Simulation summary

When a gain peak (mostly the O-H stretch of hydrogen-bonded OH bonded to Si; the higher in wavenumber of 2 such) in the infrared difference spectrum (after less before, reacting groups only, field normal to the surface, 20 cm-1 line width) of the step O-H* + HfCp(NMe2)3 → O-Hf(C5H5)(NMe2)2* + HNMe2 on hydroxylated (101) face of α-cristobalite SiO<sub>2</sub> with 4.9 OH nm⁻² present as single silanols (computational cell 1.6 nm² in area) is calculated with r²SCAN+rVV10 (remark: such values missed their lab check in r2SCAN+rVV10; the product may have lower forms), the harmonic wavenumber is 3538 cm-1. When the recoil ejection of SiH3 from the surface of initially bare Si(111), with adatoms and rest atoms (2×2), then modified (added H: 15.6 per nm²) (entire SiH<sub>3</sub> fragment knocked perpendicularly away from the surface, initially held by 1 Si–Si bond with its Si atom 0.73 Å lower than the highest atom, lateral cell area 1.54 nm², 0 K) is calculated with r²SCAN, the length of its Si-Si bond to the surface (before the kick) is 2.35 Å, the mean Si-H bond length within the group (before the kick) is 1.49 Å and the total Bader charge of the group (before the kick) is 0.00 e. We ran HSE06 on the Ca-Cu pair (Ca<sub>Hf</sub>–Cu<sub>i</sub>) in monoclinic hafnium oxide (P2<sub>1</sub>/c, #14) (charge 0, spin 1/2, about C1 symmetry, nucleus: O with 1 Cu at 1.90 Å, 2 Hf at 2.06 to 2.14 Å and 1 Ca at 2.33 Å, 1.9 Å from the atom with the most spin) and found that its principal ¹⁷O hyperfine value (smallest in size) is -29.0 MHz, its principal ¹⁷O hyperfine value (middle in size) is -29.4 MHz, its principal ¹⁷O hyperfine value (largest in size) is -73.4 MHz and its core-polarization part of the isotropic ¹⁷O hyperfine coupling is 11.4 MHz. We ran HSE06 ΔSCF on a Si atom (bonded to 1 N at 1.78 Å and 3 C at 1.91 to 1.94 Å; bonded to the added N; 1.3 Å into the 4H-SiC from the interface at the C face (000-1) of 4H-SiC) at a C dangling bond (backed by three Si) with N in place of the C (charge 0; 0.9 Å into the 4H-SiC from the interface at the C face (000-1) of 4H-SiC) in a stack of SiO<sub>2</sub> on 4H-SiC(0001) and (000-1) (remark: atoms' shifts narrowly missed their lab check; one small model of the interface; the frozen core made Si's shifts 12% too large in test molecules) and found that its core-level Si 2p binding-energy shift (relative to the mean line inside the 4H-SiC without the defect) is 0.78 eV. When one excess Ge atom in nickel disilicide (Fm-3m, #225) (on a Si site, having kicked out the Si atom) is calculated with GGA-PBEsol (remark: not checked against measurements; a lower pair with a displaced host atom isn't counted; the real crystal may never be dilute in its defects; may not be converged with the cell's size), the formation energy relative to that of Ge's most stable site (extreme Ni-rich limit, where a native defect costs no energy) is 4.01 eV, the formation energy relative to that of Ge's most stable site (extreme Si-rich limit, where a native defect costs no energy) is 3.31 eV and the formation energy relative to that of Ge's most stable site (chemical potentials midway between their two extremes) is 3.66 eV. We ran r²SCAN on an O atom (bonded to 1 In and 3 Zn; 3.92 Å from the defect) at interstitial H (charge -1; as H on metal; nearest metals Zn at 1.6 Å, Zn at 1.9 Å, Zn at 2.7 Å, Ga at 2.9 Å and Zn at 3.3 Å) in amorphous In-Ga-Zn oxide (In:Ga:Zn = 1:3:6) (remark: such values missed their lab check; a learned potential made the glass; usually not the lowest form at this charge; includes a lasting rearrangement of the glass) and found that its quadrupole coupling C_Q of ¹⁷O is 2.95 MHz and its field-gradient asymmetry η is 0.58. When an ordered monolayer of the silanetriol C11H26O4Si (O-H* + R-Si(OH)3 → O-Si(OH)2R* + H2O, R = 11-hydroxyundecyl) on 4H-SiC(0001), with one OH on each top Si atom is calculated with optB88-vdW on rev-vdW-DF2 geometries (remark: this kind of calculation missed its lab check; on the hexagonally stacked one of this polytype's two terraces; the silanes aren't cross-linked), the packing density with the lowest energy per molecule (out of 3.49, 4.07 and 4.88) is 4.07 molecules/nm². When an O atom (bonded to C) of intact adsorbed COS on clean Ru(0001) surface (θ = 0.99 nm⁻²) is calculated with r²SCAN on r²SCAN+rVV10 geometries (remark: at best metastable, as a reacted form is lower), the Bader charge of O (ground state) is -1.08 e, the Bader charge of O (with the core hole, counting its charge) is -0.71 e and the adsorbate's gain of Bader electrons with the core hole (which overstates the charge transfer) is 0.82. We ran PBEsol on HSE06 geometries on the C-Fe pair (C<sub>O</sub>–Fe<sub>Ga</sub>) in beta-gallium oxide (C2/m, #12) (charge +1, spin 2, on the Ga site with 6 O at a mean 2.00 Å and the O site with 3 Ga at a mean 1.87 Å, about Cs symmetry, nucleus: O with 3 Ga at 1.87 to 2.09 Å and 1 Fe at 2.01 Å, 2.01 Å from the atom with the most spin) (remark: may be spin-contaminated) and found that its isotropic ¹⁷O hyperfine coupling a is -9.30 MHz, its axial ¹⁷O hyperfine coupling b (A∥ = a + 2b) is -3.27 MHz, its quadrupole coupling eQVzz/h of ¹⁷O is -2.24 MHz and its net spin on the atom (in its Voronoi cell) is 0.092 electrons. When an interstitial Ag atom in alpha-alumina (charge +2, spin 1/2, about Ci symmetry, nucleus: O with 4 Al at 1.92 to 2.10 Å and 1 Ag at 2.07 Å, 2.07 Å from the atom with the most spin, mean of 4 alike) is calculated with DD-PBE0 on HSE06 geometries (remark: the sign means little, as η is near 1), the quadrupole coupling eQVzz/h of ¹⁷O is 2.78 MHz.